DFT results

Formula	Space group	Functional	Result
Bi2Cu3PdO7	P2/m	r2SCAN	crystal density 8.20 g/cc; energy above the lowest-energy combination of other phases 86 meV atom⁻¹; crystal binding energy relative to isolated atoms 3.97 eV atom⁻¹
PrNdW2N6	Pc	r²SCANh	crystal density 9.65 g/cc; energy above the lowest-energy combination of other phases 4 meV atom⁻¹